Computed values

formula & symmetry & case & theory & result & measured \\
\hline
ZnO & P42/mnm & +1% biaxial strain in the (001) plane, other dimensions held & revPBE & computed lowest direct bandgap 0.818 eV & unstrained ZnO (P63mc): band gap 3.4 eV (0 K) \\
Ti$_2$HfBa$_3$O$_9$ & Pmm2, no. 25 & +0.8% equibiaxial strain in (001) & WC & electron effective mass m* 0.74 m_0 & - \\